First-principles data

crystal	space group	case	functional	remark	result
RuScSr₂O₆	No. 12	Oᵢ⁰, 30-atom host supercell	r²SCAN	not the ground state	M$_{tot}$ per cell 9 μB; highest spin moment of any atom 1.730 μB
SmBi2O4Cl	P4/mmm	S substituting for Cl, 1 in 4	HSE	-	M$_{tot}$ per cell 19 μB; highest spin moment of any atom 4.907 μB
BaCaO2	Pnma	Sc substituting for Ba, 1 in 8	GGA-PBEsol	doubtful: the moment doesn't fit the electron count, so bands are partly filled on this k-mesh	M$_{tot}$ per cell 0.704 μB; highest spin moment of any atom 0.044 μB
AgInTe2	I-42d	Fe substituting for Ag, 1 in 8	r2SCAN+rVV10	-	M$_{tot}$ per cell 3.074 μB; highest spin moment of any atom 2.979 μB
cesium hexafluoroiodate(V) (CsIF$_{6}$)	R$\bar{3}$	oxygen incorporated on the fluorine sublattice, site fraction 1/18	r²SCAN	-	M$_{tot}$ per cell 1 μB; highest spin moment of any atom 0.230 μB
InGaAlSb$_{3}$	P2	titanium incorporated on the indium sublattice, site fraction 1/4	r²SCAN	-	M$_{tot}$ per cell 1 μB; highest spin moment of any atom 0.955 μB
InNbO4	P2/c	Na substituting for In, 1 in 4	GGA-PBEsol	-	M$_{tot}$ per cell 2 μB; highest spin moment of any atom 0.225 μB
KCrO2	C2/m	Sn substituting for Cr, 1 in 8	r²SCAN	doubtful: the run may have ended in a false, metastable or unconverged electronic or spin state	M$_{tot}$ per cell 2 μB
TlCr$_{5}$Se$_{8}$	C2/m	neutral thallium self-interstitial, 28 atoms/cell	LDA	-	M$_{tot}$ per cell 31 μB; highest spin moment of any atom 3.424 μB
karrooite (magnesium dititanate)	Cmcm	sodium incorporated on the magnesium sublattice, site fraction 1/6	MS1	-	M$_{tot}$ per cell 0.999 μB; highest spin moment of any atom 0.105 μB
Y$_{2}$I$_{3}$	C2/m	titanium incorporated on the yttrium sublattice (9-fold site), site fraction 1/12	PBEsol+SOC	-	M$_{tot}$ per cell 1.001 μB; highest spin moment of any atom 1.112 μB; maximum absolute site-resolved orbital moment m$_{orb}$ 0.021 μB
half-Heusler TiPtGe	F$\bar{4}$3m	chromium incorporated on the germanium sublattice, site fraction 1/8	PBEsol+SOC	-	M$_{tot}$ per cell 2.028 μB; highest spin moment of any atom 2.816 μB; maximum absolute site-resolved orbital moment m$_{orb}$ 0.019 μB